{"formula": "CaIrRhO6", "sg": "P-31m", "case": "on the lattice of SrIrRhO6", "xc": "SOGGA", "density of states within about 0.4 eV of the Fermi level [states/eV per atom]": 0.740, "spin polarisation near the Fermi level [%]": 5.46, "largest spin moment on one atom [μB]": 0.691}
{"formula": "V11Mo", "sg": "Immm", "case": "+1.5% uniaxial strain along [010]", "xc": "HSE06", "density of states within about 0.4 eV of the Fermi level [states/eV per atom]": 1.185}